Simulation summary

Within GGA-PBEsol, tetragonal C3 Si1 (P-4m2, No. 115) is found to have an elastic Debye temperature θ_D of 1455 K.
Within r2SCAN+rVV10, trigonal Hf1 S3 Se1 Sn1 (P3m1, No. 156) is found to have a hole effective mass (harmonic mean over directions) of 0.341 m0.
Within MACE-MPA-0 (machine-learned potential), rhombohedral bismuth titanium oxide BiTiO3 (R3m, No. 160) is found to have a second-order elastic constant C44 of 45.36 GPa, a Hill-averaged Poisson ratio of 0.308, a polycrystalline longitudinal sound velocity of 4.700 km s⁻¹, a transverse elastic wave velocity in the polycrystal of 2.474 km s⁻¹ and an elastic Debye temperature θ_D of 349.2 K.
Within GGA-PBEsol, cubic B1 F4 Li1 (P-43m, No. 215) is found to have a unit-cell parameter a of 3.898 Å, a crystallographic density D_x of 2.628 g/cm3 and a ⟨d_NN⟩ of 1.504 Å. When B1 F4 Li1 (orthorhombic) is measured, the density is 1.967 g/cm³.
monoclinic hafnium platinum selenide HfPtSe4 (P2/m, No. 10) was studied in rSCAN (remark: doubtful: the gap is so narrow that the bands may be inverted), where its electron effective mass equals 0.45 m0.
TaRe (Cmmm) (+1% uniaxial strain along [010], other dimensions held) was studied in DFT-LDA, where its density of states within about 0.2 eV of the Fermi energy equals 0.526 states/eV per atom, its avg. Fermi velocity v_F equals 7.025 10⁵ m/s, its E_strain equals 2.312 meV atom⁻¹ and its applied uniaxial stress (σ > 0 for tension) equals 4.508 GPa.
Within mBJ, Ge2ZrTiO6 (I4mm) is found to have a hole effective mass (harmonic mean over directions) of 0.706 m0.
Within HSE, orthorhombic ordered Mg0.5Cd0.5B2H8 (Cmm2, No. 35) is found to have a calculated bandgap of 5.8 eV.
Within GGA-PBE, monoclinic copper platinum iron oxide CuPt2FeO4 (C2/m, No. 12) (+3% biaxial strain in the (010) plane, other dimensions held) is found to have a net magnetization of 0.2 μ_B/atom.
orthorhombic intermetallic Cu2AuAg (Pmm2, No. 25) (-1% biaxial strain in the (001) plane) was studied in PBE+D3, where its density of states within about 0.2 eV of the Fermi energy equals 0.276 states/eV per atom and its avg. Fermi velocity v_F equals 9.591 10⁵ m/s.
Within PET-OMat-S (machine-learned potential), monoclinic Se6 Sn7 Te1 (C2/m, No. 12) is found to have a lowest Γ-point phonon frequency excluding acoustic modes (imaginary reported as negative) of -37.12 cm-1.
rhombohedral titanium niobium nitride Ti3Nb2N5 (R-3m, No. 166) (at 6 GPa) was studied in DFT-LDA, where its calculated bandgap equals 0.0 eV.
Within MACE-MPA-0 (machine-learned potential), rhombohedral Ge5 Si9 (R3m, No. 160) (-1.5% biaxial strain in the (10-10) plane) is found to have an atomic volume of 21 Å^3/atom.
Within PBE+D2, paraelectric LiNbO3 (R-3c, No. 167) (remark: doubtful) is found to have an electron effective mass of 0.59 m0.
orthorhombic tantalum niobium germanide Ta2NbGe6 (C222, No. 21) was studied in WC, where its density of states within about 0.2 eV of the Fermi energy equals 0.379 states/eV per atom.
Within PBEsol+D3(BJ), hexagonal ordered AlSe0.5S0.5 (P-6m2, No. 187) (+4.5% biaxial strain in the (0001) plane) is found to have an atomic volume of 23 Å^3/atom.
Within r²SCAN, tetragonal manganese technetium oxide Mn2Tc2O7 (I41/amd, No. 141) is found to have a maximum spin magnetic moment on a single atom of 4.500 μ_B.
Within GGA-PBE, bismoclite (BiOCl) (P4/nmm) is found to have an electron effective mass of 0.39 m0.
cuprite (Cu2O) was studied in HSE, where its calculated minimum vertical band gap equals 2.131 eV. In the lab, it shows a band gap of 2.1 eV (direct).
Within GGA-PBE, V2H (I41/amd) (+2% biaxial strain in the (100) plane) is found to have a density of states within about 0.4 eV of the Fermi energy of 0.743 states/eV per atom, an E_strain of 7.342 meV atom⁻¹ and an average in-plane normal stress (+ tensile, − compressive) of 6.339 GPa.
A sheet of SnO (-3% uniaxial strain along a shortest lattice vector) was studied in r²SCAN, where its VBM depth below vacuum equals 5.7 eV.
tetragonal hafnium vanadium nitride HfV2N3 (I4/mmm, No. 139) (on the lattice of HfTi2N3) was studied in WC, where its density of states within about 0.2 eV of the Fermi energy equals 0.642 states/eV per atom.
Pt2LaZn (P4/mmm) was studied in PET-OMAD-S (machine-learned potential), where its formation energy from the elements equals -0.7 eV/atom.
Within GGA-PBE, trigonal ordered Ga0.5Al0.5P (P3m1, No. 156) is found to have a hole effective mass (harmonic mean over directions) of 0.312 m0.